When aluminum-site cerium in Al7 N8 Sc1 in Cm, #8 (ordered alloy, Wyckoff position 2a, coordinated by 4 N at an average distance of 1.91 Å) is calculated with HSE (remark: less sure for a partly filled d or f shell; the host's gap may be too narrow; not checked against measurements), the (+/0) thermodynamic transition level above the valence band edge is 2.49 eV, the (+/0) thermodynamic transition level below the conduction band edge is 2.85 eV, the (0/−) thermodynamic transition level above the valence band edge is 5.06 eV and the (0/−) thermodynamic transition level below the conduction band edge is 0.29 eV.